{"compound": "ferroelectric orthorhombic (Pca2_1) Hf0.5Zr0.5O2(001) sandwiched between RuAl(110) electrodes under short-circuit conditions", "system": "8 cation planes thick, ordered alloy, CsCl-type RuAl strained to fit the film, abrupt single-domain model, polarization counted from cubic fluorite, with 1/2 O removed and 1/2 F added for each outermost cation at its top interface, polarized away from the top interface, planes counted from the interface that the polarization points away from", "method": "r2SCAN+rVV10", "remark": "not checked against measurements", "out-of-plane polar cation-anion offset in cation plane 2 [Å]": 0.28, "out-of-plane polar cation-anion offset in cation plane 3 [Å]": 0.30, "out-of-plane polar cation-anion offset in cation plane 4 [Å]": 0.30, "out-of-plane polar cation-anion offset in cation plane 5 [Å]": 0.30, "out-of-plane polar cation-anion offset in cation plane 6 [Å]": 0.30, "out-of-plane polar cation-anion offset in cation plane 7 [Å]": 0.31}
{"compound": "zero-bias junction of FE Hf0.5Zr0.5O2(001) (Pca2_1) with Ti-terminated TiN(111) on both sides", "system": "8 cation planes thick, ordered alloy, rock-salt TiN strained to fit the film, abrupt single-domain model, polarization counted from cubic fluorite, polarized from bottom to top, with one added O atom between cation planes 4 and 5 from the bottom, one per 79 Å², neutral cell, planes counted from the interface that the polarization points away from", "method": "r2SCAN+rVV10", "remark": "not checked against measurements; the added atom left the layer that it was put in; the film became distorted at an interface", "out-of-plane polar cation-anion offset in cation plane 2 [Å]": 0.26, "out-of-plane polar cation-anion offset in cation plane 3 [Å]": 0.27, "out-of-plane polar cation-anion offset in cation plane 4 [Å]": 0.27, "out-of-plane polar cation-anion offset in cation plane 5 [Å]": 0.28, "out-of-plane polar cation-anion offset in cation plane 6 [Å]": 0.28, "out-of-plane polar cation-anion offset in cation plane 7 [Å]": 0.17}
{"compound": "Hf0.5Zr0.5O2(001) thin-film capacitor (polar Pca2_1 phase) with ZrN(001) electrodes at zero bias (short circuit)", "system": "8 cation planes thick, ordered alloy, rock-salt ZrN strained to fit the film, abrupt single-domain model, polarization counted from cubic fluorite, polarized from bottom to top, with one O moved from the film's outermost layer into the electrode at the top interface, one per 53 Å², neutral cell, planes counted from the interface that the polarization points away from", "method": "r2SCAN+rVV10", "remark": "not checked against measurements", "out-of-plane polar cation-anion offset in cation plane 2 [Å]": 0.35, "out-of-plane polar cation-anion offset in cation plane 3 [Å]": 0.28, "out-of-plane polar cation-anion offset in cation plane 4 [Å]": 0.29, "out-of-plane polar cation-anion offset in cation plane 5 [Å]": 0.29, "out-of-plane polar cation-anion offset in cation plane 6 [Å]": 0.29, "out-of-plane polar cation-anion offset in cation plane 7 [Å]": 0.28}
{"compound": "ferroelectric orthorhombic (Pca2_1) HfO2(001) sandwiched between RhAl(110) electrodes under short-circuit conditions", "system": "8 cation planes thick, CsCl-type RhAl strained to fit the film, abrupt single-domain model, polarization counted from cubic fluorite, polarized from bottom to top, with one O moved from the film's outermost layer into the electrode at the top interface, one per 79 Å², neutral cell, planes counted from the interface that the polarization points away from", "method": "r2SCAN+rVV10", "remark": "not checked against measurements; an electrode reconstructed", "out-of-plane polar cation-anion offset in cation plane 2 [Å]": 0.29, "out-of-plane polar cation-anion offset in cation plane 3 [Å]": 0.30, "out-of-plane polar cation-anion offset in cation plane 4 [Å]": 0.31, "out-of-plane polar cation-anion offset in cation plane 5 [Å]": 0.31, "out-of-plane polar cation-anion offset in cation plane 6 [Å]": 0.32, "out-of-plane polar cation-anion offset in cation plane 7 [Å]": 0.32}
{"compound": "a shorted capacitor of polar (Pca21) ZrO2 (001) between W(110) electrodes", "system": "8 cation planes thick, bcc W strained to fit the film, abrupt single-domain model, polarization counted from cubic fluorite, with 1/2 O removed and 1/2 F added for each outermost cation at its top interface, polarized toward the top interface, planes counted from the interface that the polarization points away from", "method": "r2SCAN+rVV10", "remark": "not checked against measurements", "out-of-plane polar cation-anion offset in cation plane 2 [Å]": 0.26, "out-of-plane polar cation-anion offset in cation plane 3 [Å]": 0.28, "out-of-plane polar cation-anion offset in cation plane 4 [Å]": 0.29, "out-of-plane polar cation-anion offset in cation plane 5 [Å]": 0.29, "out-of-plane polar cation-anion offset in cation plane 6 [Å]": 0.30, "out-of-plane polar cation-anion offset in cation plane 7 [Å]": 0.29}
{"compound": "a shorted capacitor of polar (Pca21) Hf0.5Zr0.5O2 (001) between W(110) electrodes", "system": "8 cation planes thick, ordered alloy, bcc W strained to fit the film, single domain, polarization counted from cubic fluorite, with Ga in place of all the outermost cations and 1/2 O removed for each outermost cation at its top interface, polarized toward the top interface, planes counted from the interface that the polarization points away from", "method": "r2SCAN+rVV10", "remark": "not checked against measurements; an interface reacted", "out-of-plane polar cation-anion offset in cation plane 2 [Å]": 0.29, "out-of-plane polar cation-anion offset in cation plane 3 [Å]": 0.30, "out-of-plane polar cation-anion offset in cation plane 4 [Å]": 0.30, "out-of-plane polar cation-anion offset in cation plane 5 [Å]": 0.30, "out-of-plane polar cation-anion offset in cation plane 6 [Å]": 0.30, "out-of-plane polar cation-anion offset in cation plane 7 [Å]": 0.30}